Computed values

compound; space group; case; functional; result
wurtzite boron phosphide; P6_3mc; under +6.75% shear between [1-100] and [11-20]; PET-OMat-S (machine-learned potential); "strain energy 26.42 meV per atom; τ_shear 10.60 GPa"
SrCaPd2Al4Si2; C2; +1.2% (100) biaxial strain; PET-OMat-S (machine-learned potential); "strain energy 2.458 meV per atom; mean in-plane normal stress in the tension-positive convention 1.702 GPa"